At the r²SCAN level, InTi3N2 (P63/mmc) shows an interband ε2 (0.5 eV) of 56, an interband ε2 (0.75 eV) of 47, an interband ε2 (1 eV) of 47, an interband ε2 (1.25 eV) of 41, an interband ε2 (1.5 eV) of 29 and an interband ε2 (2 eV) of 23.

At the r²SCAN level, MgCuAl (Amm2, #38) shows an interband ε2 (0.5 eV) of 130, an interband ε2 (0.75 eV) of 106, an interband ε2 (1 eV) of 71, an interband ε2 (1.25 eV) of 59, an interband ε2 (1.5 eV) of 41 and an interband ε2 (2 eV) of 29.